Computed values

Q: What does SevenNet-0 (machine-learned potential) give for Fe6Co3PdNi2 (No. 123)?
A: The minimum optical phonon frequency ω_min at the Γ point (imaginary modes negative) is 43.75 cm⁻¹.

Q: What does PET-OMat-S (machine-learned potential) give for Mn7Ga2O6 (C2/m)?
A: The minimum optical phonon frequency ω_min at the Γ point (imaginary modes negative) is 26.49 cm⁻¹.

Q: What does MACE-MPA-0 (machine-learned potential) give for CuInHf2O6 (No. 146)?
A: The minimum optical phonon frequency ω_min at the Γ point (imaginary modes negative) is 82.18 cm⁻¹.

Task: estimate the PET-OMat-S (machine-learned potential) result for Mn4CuTe8 (F-43m).
Answer: minimum optical phonon frequency ω_min at the Γ point (imaginary modes negative) 53.50 cm⁻¹

Q: What does r2SCAN give for MgAuSb (F-43m)?
A: The minimum optical phonon frequency ω_min at the Γ point (imaginary modes negative) is 119.5 cm⁻¹.

Task: estimate the r2SCAN result for AgPd4Sn (No. 216).
Answer: minimum optical phonon frequency ω_min at the Γ point (imaginary modes negative) -65.06 cm⁻¹

Q: What does SevenNet-0+D3(BJ) (machine-learned potential) give for SnP2O6F2 (P-3)?
A: The minimum optical phonon frequency ω_min at the Γ point (imaginary modes negative) is 104.3 cm⁻¹.

Task: estimate the PBEsol result for AuSnSb (No. 216).
Answer: minimum optical phonon frequency ω_min at the Γ point (imaginary modes negative) 93.28 cm⁻¹

Q: What does SOGGA11 give for YHfTaO6 (No. 163)?
A: The minimum optical phonon frequency ω_min at the Γ point (imaginary modes negative) is 66.60 cm⁻¹.

Q: What does PBEsol give for Eu2ZnH6 (No. 164)?
A: The minimum optical phonon frequency ω_min at the Γ point (imaginary modes negative) is 104.7 cm⁻¹.

Task: estimate the PET-OMat-S (machine-learned potential) result for Co4NiPd3 (No. 166).
Answer: minimum optical phonon frequency ω_min at the Γ point (imaginary modes negative) 62.85 cm⁻¹

Q: What does HSE06 give for PtBiS (No. 198)?
A: The minimum optical phonon frequency ω_min at the Γ point (imaginary modes negative) is 57.12 cm⁻¹.

Task: estimate the PET-OMat-S (machine-learned potential) result for Ti2Ag3 (No. 63).
Answer: minimum optical phonon frequency ω_min at the Γ point (imaginary modes negative) 79.42 cm⁻¹

Q: What does PET-OMat-S (machine-learned potential) give for InGa2BAs4 (No. 160)?
A: The minimum optical phonon frequency ω_min at the Γ point (imaginary modes negative) is 45.15 cm⁻¹.

Q: What does SevenNet-0 (machine-learned potential) give for Ba2TiSnS6 (No. 99) (remark: doubtful: it relaxed to a cell whose proportions differ from the given one's by over 8%)?
A: The minimum optical phonon frequency ω_min at the Γ point (imaginary modes negative) is 51.03 cm⁻¹.

Task: estimate the PET-OMat-S (machine-learned potential) result for HfFeCo4 (F-43m).
Answer: minimum optical phonon frequency ω_min at the Γ point (imaginary modes negative) 107.4 cm⁻¹

Task: estimate the SevenNet-l3i5 (machine-learned potential) result for ZrNb2WC4 (C2/m).
Answer: minimum optical phonon frequency ω_min at the Γ point (imaginary modes negative) 68.98 cm⁻¹

Task: estimate the PBEsol result for YAuO2 (No. 194) (+1% biaxial strain parallel to (0001), zero out-of-plane strain).
Answer: minimum optical phonon frequency ω_min at the Γ point (imaginary modes negative) 28.09 cm⁻¹, average ε∞ 5.597, long-wavelength index of refraction (isotropic average) 2.366 and Δn (ne − no) -0.116

Task: estimate the SevenNet-0+D3(BJ) (machine-learned potential) result for Zn2CdTe3 (No. 36).
Answer: minimum optical phonon frequency ω_min at the Γ point (imaginary modes negative) 33.23 cm⁻¹

Q: What does HSE06 give for Ba2SrInO (No. 123)?
A: The minimum optical phonon frequency ω_min at the Γ point (imaginary modes negative) is 53.16 cm⁻¹.

Task: estimate the PBEsol result for BaWPO6 (No. 149).
Answer: minimum optical phonon frequency ω_min at the Γ point (imaginary modes negative) 86.51 cm⁻¹

Q: What does MACE-MPA-0 (machine-learned potential) give for Co3FeNi2 (P3m1)?
A: The minimum optical phonon frequency ω_min at the Γ point (imaginary modes negative) is 61.09 cm⁻¹.

Task: estimate the PET-OMAD-S (machine-learned potential) result for ordered Zn0.375Hg0.625S (No. 6).
Answer: minimum optical phonon frequency ω_min at the Γ point (imaginary modes negative) 19.39 cm⁻¹

Q: What does PET-OMat-S (machine-learned potential) give for YCo2Ga2 (No. 139)?
A: The minimum optical phonon frequency ω_min at the Γ point (imaginary modes negative) is 99.16 cm⁻¹.

Q: What does EAM (force field) give for TaMoCo10 (No. 148)?
A: The minimum optical phonon frequency ω_min at the Γ point (imaginary modes negative) is 72.83 cm⁻¹.

Task: estimate the PET-OMat-S (machine-learned potential) result for WPt4Ag3 (No. 139).
Answer: minimum optical phonon frequency ω_min at the Γ point (imaginary modes negative) 74.86 cm⁻¹

Q: What does HSE06 give for ZnRhSi2 (P4/nmm)?
A: The minimum optical phonon frequency ω_min at the Γ point (imaginary modes negative) is 89.66 cm⁻¹.

Task: estimate the HSE06 result for MoRu5Si4 (P4/mmm).
Answer: minimum optical phonon frequency ω_min at the Γ point (imaginary modes negative) 35.43 cm⁻¹

Q: What does PET-MAD-S 1.6 (machine-learned potential) give for Al3B2As4Sb (No. 8)?
A: The minimum optical phonon frequency ω_min at the Γ point (imaginary modes negative) is 81.05 cm⁻¹.

Task: estimate the MACE-MPA-0 (machine-learned potential) result for Mo3Hf2Ta3C8 (No. 10).
Answer: minimum optical phonon frequency ω_min at the Γ point (imaginary modes negative) -62.53 cm⁻¹

Task: estimate the PET-OMat-S (machine-learned potential) result for NaLiMoO4 (I-4).
Answer: minimum optical phonon frequency ω_min at the Γ point (imaginary modes negative) 135.0 cm⁻¹

Task: estimate the SevenNet-0 (machine-learned potential) result for ordered ZnSe0.8Te0.2 (No. 160).
Answer: minimum optical phonon frequency ω_min at the Γ point (imaginary modes negative) 30.22 cm⁻¹